ZrTi2AgN [P4/mmm] by hybrid DFT (HSE06) => electronic density of states near the Fermi level (within about 0.4 eV) 0.508 states/eV per atom
AgCuPd2Sn8 [No. 139] by rev-vdW-DF2 => electronic density of states near the Fermi level (within about 0.4 eV) 0.460 states/eV per atom, highest zone-center phonon frequency of the computed cell 141.8 1/cm